Computed values

BiLiRb2 (Cmcm), +2% isotropic strain within the (001) plane
functional: LDA
total energy per atom referenced to zero strain: 2.363 meV atom⁻¹
direction-averaged in-plane stress σ_ip (positive for tension): 0.520 GPa